With r2SCAN, we obtain for the neutral point defect Zn_i in YCo2Zn (R3m) (32-atom cell) a density of states within about 0.4 eV of the Fermi level of 0.528 states/eV per atom, a spin polarisation near the Fermi level of -8.29 %, a net spin moment of the cell of 22.64 μB and a largest spin moment on one atom of 1.773 μB.